Computed values

| crystal | symmetry | system | theory | result | measured |
|---|---|---|---|---|---|
| RhMg2Sb | F-43m | - | r²SCAN | volume 18 Å³ per atom | - |
| YBiAl2O6 | Pmn21 | - | r²SCAN | formation energy -2.9 eV per atom | - |
| ZrHf2O3 | P-62m | - | r²SCAN | shear modulus 136 GPa; Young's modulus 339 GPa | - |
| AlNbNi2 | Fm-3m | (111) surface, without spin polarization | r²SCAN | surface energy 2.2 J/m² | - |
| MoZr2C3 | P-3m1 | - | r²SCAN | formation energy -0.7 eV per atom | - |
| Mn5FeAs4 | I222 | - | r²SCAN | magnetic moment 0.0 μB per atom | - |
| zinc-blende HgSe | F-43m | - | r2SCAN+D4 | density 7.95 g/cm³; energy above competing phases 13 meV/atom; states at Fermi level 0.01 per eV per atom | density = 8.266 g/cm³ (tiemannite) |
| Mg2BC | R3m | - | phonons alone in PBEsol, at 300 K | mean free path of electrons at 300 K 12.3 nm | - |